Computed values

Within DFT (PBEsol), B1 TiC is found to have a lattice parameter a of 4.2931 angstrom. In the lab, TiC (Fm-3m) shows a = 4.328 Å (X-ray diffraction).
A surface Ti atom (bonded to 5 O, and to F of the adsorbate; 0.7 Å below the adsorbate-free surface's top heavy atom; one of 2 alike) beside reacted MoF6 (split into F5Mo (on O and Ti) and F (on Ti)) on bare (101) surface of anatase TiO2 (coverage 0.86 per nm²) was studied in r²SCAN ΔSCF on r²SCAN+rVV10 geometries (remark: its lab check passed, but had no case like this; other products may be lower; less sure for a transition metal in a compound), where its Ti 2p3/2 binding energy shift relative to the substrate peak equals -0.03 eV, its Ti 2p3/2 initial-state shift vs. the substrate line equals -0.25 eV and its relaxation contribution to the Ti 2p3/2 chemical shift with respect to the substrate peak equals 0.22 eV.
An O atom (bonded to 2 Ga and 1 Zn; 3.35 Å from the defect) at an O vacancy holding two H (charge +2; as one H on metal and a hydroxyl; the missing O was bonded to 1 Ga and 3 Zn; nearest metals Ga at 1.7 Å, Zn at 2.1 Å, Zn at 2.2 Å, Zn at 2.7 Å and Ga at 3.0 Å) in amorphous oxide with a metal composition of In:Ga:Zn = 1:3:2 was studied in HSE06 on r²SCAN geometries (remark: such values missed their lab check; a learned potential made the glass; includes a lasting rearrangement of the glass), where its C_Q(¹⁷O) equals 5.54 MHz.
Within HSE06 ΔSCF, a C atom (bonded to 4 Si at 1.88 to 2.02 Å; 2.0 Å from the defect's centre; 1.2 Å into the 4H-SiC from the interface at the Si face (0001) of 4H-SiC) at a Si dangling bond (backed by three C) (charge -1; 0.4 Å into the 4H-SiC from the interface at the Si face (0001) of 4H-SiC) in a stack of 4H-SiC with SiO2 films on its polar faces (model 3) (remark: atoms' shifts narrowly missed their lab check; one small model of the interface) is found to have a ΔBE (C 1s, same atom, with defect minus without) of -1.00 eV.
Within HSE06-D3(BJ)//r²SCAN+rVV10, the etch step *ZrBr + HBr(g) → *ZrBr-Br + H (on 1 O) (HBr splitting its H-Br bond; once the site has reacted with 1 HBr) on bare monoclinic ZrO2(-111) (1.33 nm² cell) (remark: not checked against measurements) is found to have a pre-reaction adsorption energy, negative for a bound state of -0.78 eV.
Within RPBE on r²SCAN geometries, W_Ti substitutional defect in amorphous Ti42Si8N50 (mean over sites) (remark: not checked against measurements; a learned potential made the glass; other atoms move most in some hops; sites were chosen for an easy hop of the host's atom) is found to have an E_a(vacancy hop) − E_a(Ti self-hop), from barrier difference minus vacancy binding of 0.52 eV.
Within rev-vdW-DF2, CH3C(CH3)CH3* → CH3C(CH2)CH3* + H* on the Mo/N-terminated β-Mo2N(001) surface (remark: this method missed its lab check) is found to have an E_a from the adsorbed reactant of 0.36 eV.
Within HSE06 on r²SCAN geometries, a Zn atom (bonded to 4 O at 1.97 to 2.06 Å) in amorphous oxide with a metal composition of In:Ga:Zn = 5:1:3 (defect-free, quenched sample 3) (remark: such values missed their lab check; a learned potential made the glass) is found to have a C_Q(⁶⁷Zn) of 11.5 MHz.
Within r²SCAN ΔSCF on r²SCAN+rVV10 geometries, a Si atom (bonded to 2 H and 2 Cl, and to 3 Mo of the surface) of intact adsorbed SiH2Cl2 on bare Mo(110) (coverage 0.89 per nm²) (remark: its lab check passed, but had no case like this; at best metastable, as a reacted form is lower) is found to have a Si 2p3/2 BE (vs. E_F, one-point calibration to experiment) of 101.03 eV.
AlMe3 adsorbed on a free monolayer of MoSe2 (coverage 0.66 per nm², intact) was studied in rev-vdW-DF2//r²SCAN+rVV10 (remark: not checked against measurements), where its adsorption energy with respect to half a free trimethylaluminium dimer equals -0.06 eV.
Within B3LYP-D4/C-PCM, the third intermediate in the aqueous cleavage of the Si-O bond of SiF3-OSiH3 (a cluster model of SiO2) by HF2⁻ (3 further explicit waters, etchant at 1 mol/L, associative path; at this point: adduct) is found to have a length of the Si–O bond to the leaving group of 1.894 angstrom.
Within harmonic transition-state theory on optB88-vdW//rev-vdW-DF2, the NiSi(111) surface reaction SiCl3N(C(CH3)(NCH(CH3)2))(CH(CH3)2) → SiCl2N(C(CH3)(NCH(CH3)2))(CH(CH3)2) + Cl (Ni/Si termination, all species adsorbed) (remark: the same calculation in rev-vdW-DF2 missed its lab check on barriers; a lower, chelated state may have been missed) is found to have a log10(k_1/s⁻¹), forward step, T = 200 °C of 5.9, a log10(k_1/s⁻¹), forward step, T = 300 °C of 7.0 and a log10(k_1/s⁻¹), forward step, T = 400 °C of 7.8.
A Fe dopant on a Hf site (Fe_Hf) in monoclinic HfO2 (No. 14) (net spin 5 μB at charge -1 and 4 μB at charge -2) was studied in DD-r²SCAN (remark: the host also self-traps holes; such values missed their lab check), where its E_em for hole capture at q = -2 (vertical, if radiative) equals 3.13 eV and its vertical absorption energy for exciting a valence band electron to the defect at charge -1 equals 5.10 eV.
the reaction IrO(Cp)* → Ir(Cp)* + O* on Ir(111) was studied in RPBE//rev-vdW-DF2 (remark: the barrier may be far too high, as the path may not begin at the reactant's lowest pose), where its E_a from the adsorbed reactant equals 0.16 eV.
the gas-phase dissociative electron attachment e⁻ + AlMe2(NEtMe) → AlMe(NEtMe) + CH3⁻ was studied in ωB97M-V//ωB97X-D3(BJ) (remark: not checked against measurements), where its 0 K thermochemical threshold energy equals 3.65 eV.
the aqueous cleavage of the Si-N bond of Si(OPO(OH)2)(OH)2-NHSiH3 (a cluster model of nitride in phosphoric acid) by HF2⁻ (3 further explicit waters, etchant at 1 mol/L, associative path) was studied in B3LYP-D4/C-PCM (remark: this method missed its lab check; ωB97M-V's Si-N barriers are far below those from measured etch rates), where its rise in G at 25 °C evaluated between the same two points as the ωB97M-V barrier equals 24.5 kJ mol⁻¹.
Within r²SCAN ΔSCF on r²SCAN+rVV10 geometries, an N atom (in C2H6N; bonded to 2 C, and to Al of the surface) of the adsorbed product of the step SiMe2(NMe2)2 → SiMe2(NMe2)* + NMe2* on clean α-Al2O3(0001) surface (coverage 0.73 per nm²) (remark: its lab check passed, but had no case like this; the product may have lower forms) is found to have a N 1s binding energy (referenced to the vacuum level of the adsorbate-free surface, calibrated to one measured line) of 401.64 eV.
Within PBEsol ΔSCF on r²SCAN geometries, the H–H complex (H_i–H_i) in Si2N2O (No. 36) (charge 0, atom: N with 3 Si at 1.71 to 1.72 Å, 4.5 Å from the defect) (remark: such values missed their lab check) is found to have a N 1s core-level binding energy shift from the defect-free crystal of -0.06 eV.
Within scalar-relativistic r²SCAN, a neutral As atom interacting with a neutral Mo atom in vacuum (lowest electronic state found, the interaction energy over the bare nuclei's repulsion) (remark: not checked against measurements) is found to have a Coulomb screening factor for atoms 2.2 Å apart of -0.000281.
Mg on Cu's site in Cu2O (Pn-3m) (charge +1, atom: Cu with 2 O at 2.03 to 2.04 Å and 4 Cu at 2.32 to 2.62 Å, 2.8 Å from the defect) was studied in DFT (r2SCAN), where its ground-state partial charge on copper from Bader analysis equals 0.41 e and its change in Cu Bader charge relative to the perfect crystal equals -0.14 e.
V_O defect in the interface region of a-Al2O3 on a-InGa3Zn2O8 (1.2 Å into the amorphous Al2O3 from interface 1, at a site bonded to 2 Al + 1 Ga) was studied in hybrid DFT (HSE06) (remark: one site in one model; a nearby site is lower; a lower state of another sort isn't counted; includes a wider rearrangement of the stack; not converged with the cell's size; a lower structure may be missing; this method missed its lab check), where its disproportionation energy U_eff for 2 D^q → D^(q+1) + D^(q−1), q = +1 equals -0.83 eV.
Within r²SCAN-D4//ωB97X-D3(BJ), the gas-phase dissociative electron attachment e⁻ + AlCl(NMe2) → AlCl⁻ + NMe2 (remark: not checked against measurements) is found to have a 0 K thermochemical threshold energy of 1.69 eV.
Within PBEsol ΔSCF on r²SCAN+rVV10 geometries, a C atom (bonded to F, and to 3 Cu of the surface) of intact adsorbed CF on bare Cu(111) (coverage 1.14 per nm²) (remark: its lab check passed, but had no case like this) is found to have a C 1s BE (vs. E_F, one-point calibration to experiment) of 284.90 eV.
Within DFT (r2SCAN), an O atom (bonded to 3 Ga; 3.96 Å from the defect) at interstitial H (charge +1; as a hydroxyl; nearest metals Ga at 2.4 Å, Ga at 2.5 Å, In at 2.6 Å, In at 2.9 Å and In at 3.1 Å) in amorphous In-Ga-O with In:Ga = 1:2 (remark: such values missed their lab check; a learned potential made the glass) is found to have a C_Q(¹⁷O) of 6.39 MHz and an asymmetry η_Q of the quadrupole coupling tensor of 0.26.
Within r²SCAN+rVV10//rev-vdW-DF2, Ni(CH3)Cl on Al/Ni-terminated NiAl(110) (remark: the same calculation in rev-vdW-DF2 missed its lab check) is found to have a formation energy relative to Ni(s), CH4(g), HCl(g) and H2(g) of -0.06 eV.
Within optB86b-vdW, the ML WS2/ML Al2Se3 vdW heterostructure (Al2Se3 in the polar α-In2Se3 phase) (2×2 on √3×√3 cells, rotated by 30°, the polar layer strained to fit, the polar layer's dipole towards WS2, which lies on its fourfold side) (remark: not checked against measurements) is found to have an energy per unit area required to separate the layers of 19.04 meV/Å^2, an interlayer spacing d (between the facing atomic planes) of 3.430 angstrom and a ΔV (vacuum above minus vacuum below) of 1.719 V.
Within transition-state theory on rev-vdW-DF2//r²SCAN+rVV10, the reaction Si-H* + SiH4 → Si-SiH3* + H2 on Si(110):H with one Si–H bond per top-layer atom (1.25 nm² cell, gas at 10 Pa) (remark: this method missed its lab check on sticking probabilities; a lower path may exist) is found to have a log10 of the net rate per site in s⁻¹ at 150 °C, for this reaction in the absence of competing ones of -25.6, a log10 of the net rate per site in s⁻¹ at 250 °C, for this reaction in the absence of competing ones of -20.2, a log10 of the net rate per site in s⁻¹ at 350 °C, for this reaction in the absence of competing ones of -16.5 and a log10 of the net rate per site in s⁻¹ at 450 °C, for this reaction in the absence of competing ones of -13.8.
gaseous InMe(OEt) (name: ethoxo(methyl)indium) was studied in ωB97M-V//ωB97X-D3(BJ), where its In 5s component of the MO hosting the attached electron after geometry relaxation of the anion equals 34 %, its In 5p component of the MO hosting the attached electron after geometry relaxation of the anion equals 30 %, its C 2p component of the MO hosting the attached electron after geometry relaxation of the anion equals 23 %, its proportion of the additional electron's orbital in the relaxed negative ion not described by the free atoms' occupied shells equals 4 % and its RMS radius of the excess-electron orbital in the relaxed anion equals 2.2 angstrom.
Within r²SCAN+rVV10, a 6-atom Ru cluster on monolayer WS2 (lowest form found, unreacted with the surface) (remark: this method missed its lab check; its magnetic state differs between methods) is found to have a binding energy per atom relative to isolated adatoms (positive = bound) of 1.48 eV, an energy required to detach a single atom from the cluster onto the bare surface as an isolated adatom of 2.28 eV, an excess energy per atom relative to the bulk metal of 2.67 eV, an average energy per atom needed to remove all atoms of the cluster from the surface to vacuum as free atoms of 4.00 eV and an E_3 + E_3 − E_N (adsorbed clusters, N the total number of atoms) of 4.01 eV.
Within DFT (PBEsol), perovskite-type BaTiO3 ((001) film at 0% biaxial strain, space group R3m, pseudocubic axes a ≤ b) (remark: not checked against measurements) is found to have a lattice parameter a of 3.990 angstrom, a lattice constant b of 3.990 angstrom, a c-axis length of 3.991 angstrom, a formula-unit volume of 63.53 Å³, an average M–X–M angle between connected octahedra of 172.5 degrees and a maximum angular distortion of the unit cell from 90° of 0.1 degrees.
Within HSE06 on r²SCAN geometries, rhombohedral InGaZnO4 (R3m) with Ce substituting for 25% of the In (3.1×10²¹ dopants per cm³) (crystal with Ga and Zn in separate layers, periodic array of neutral dopants, at the undoped r2SCAN lattice, no spin-orbit coupling) (remark: not checked against measurements) is found to have a calculated average position of the spin-majority impurity-derived gap band with respect to the valence band top of 3.07 eV, a calculated bottom of the majority-spin impurity band in the band gap, measured from the valence band maximum of 3.04 eV, a calculated top of the majority-spin in-gap impurity band relative to the VBM of 3.08 eV, an in-gap impurity band filling (majority spin) of 100 %, a Ce-projected weight of the in-gap impurity band (majority spin) of 99 % and a weight of the majority-spin in-gap impurity band on the neighbors of Ce of 0.0 %.
GeH4 adsorbed on H/Ge(100)-(2×1) at one H per dimer atom (1.28 nm² cell) was studied in transition-state theory on r²SCAN+rVV10 (remark: not checked against measurements), where its lg(k_des/s⁻¹), molecular desorption, T = 150 °C equals 12.8.